Compound	Space group	Method	Electronic DOS in a window of about ±0.2 eV centered on the Fermi energy [states/eV per atom]
Ba2MgZnN	P4/mmm	r2SCAN+rVV10	0.637